DFT results

compound	symmetry	system	method	remark	result
Ga₅As₄Sb	I4̄, tetragonal	-	HSE06	-	calculated E_gap 1.18 eV
Bi₅SbS₃Te₆	-	two-dimensional structure	HSE06	doubtful	ionization energy 5.54 eV
Sc₄HfCu₅	P4/mmm, tetragonal	-	r2SCAN	-	ΔHf -0.24 eV per atom
ZrTaAlC	Imm2, orthorhombic	-	r2SCAN	-	average bond length from Zr to its 3 closest atoms 2.276 Å
AuGaS₂(010) surface	Cc, monoclinic	16.8 Å thick	PBEsol	-	ionization energy 5.58 eV
CePd₂In(101̄0) surface	P6₃/mmc, hexagonal	8.0 Å thick	HSE12s	doubtful: it includes the strain energy of another functional's geometry	surface energy per unit area 0.23 J m⁻²
HfCoSi3	Cmmm	(010) surface, 10.2 Å film	r2SCAN	-	mean nearest-neighbour (NN) spacing 2.304 Å; slab thickness between the outermost nuclei 7.959 Å; minimum distance between any two atoms 2.137 Å
ZrCoNiZn	F-43m	neutral Co-on-Ni antisite, 32-atom cell	r2SCAN	doubtful: the cells may be in different spin or electronic states, so their differences needn't come from the stated change	electronic density of states near the Fermi level (within about 0.4 eV) 0.440 states/eV per atom; total spin moment ms of the cell 7.419 Bohr magnetons